Simulation summary

crystal	symmetry	system	method	surface energy [J/m2]
CoAuSe4	P21/c	(010) surface, 12.0 Å film	PBE	0.30